DFT results

LAK run on β-TaNO, (001) surface, 10.1 Å slab finished: E_vac − E_CBM = 4.9 eV
DFT (PBE) run on Au2 Na1 (P6_3/mmc, No. 194) finished: density of states within about 0.4 eV of the Fermi energy = 0.241 states/eV per atom